Computed values

formula	space group	method	volume-normalised absorption cross-section of a small spherical particle in water over 400–700 nm [μm²/μm³]	volume-normalised absorption cross-section of a small spherical particle in water over 700–1350 nm [μm²/μm³]
BaAg2As2	I4/mmm	r2SCAN meta-GGA	13	3.9
Ag4SeF3	I4/mmm	r2SCAN meta-GGA	9.1	18
Y4BiPTe2	P2/m	r2SCAN+rVV10	12	12
NbNi2Ir	Cmcm	r2SCAN meta-GGA	7.3	2.2
Pd2CuAg2	C2/c	r2SCAN meta-GGA	20	5.9
Y2FeB10	Pbam	r2SCAN meta-GGA	10	5.7
Dy6FeTe2	P-62m	r2SCAN+rVV10	20	6.2
La2Pd5Zn	I4mm	r2SCAN meta-GGA	17	5.6
TaAl12	Im-3	r2SCAN meta-GGA	7.2	2.3
Rh2PdAl3	P4/mmm	r2SCAN meta-GGA	25	6.4
LaSc5Al4	P4/mmm	r2SCAN meta-GGA	15	4.0
LaPtGa	P6_3/mmc	r2SCAN meta-GGA	25	6.0
IrPt3	P4/nmm	r2SCAN meta-GGA	9.4	1.6
Y2Pt9Cu	P4/mmm	r2SCAN meta-GGA	12	5.5
Hf2Pd3	Cmcm	r2SCAN meta-GGA	15	9.4
BaAg2BiP	P4/nmm	r2SCAN+rVV10	13	10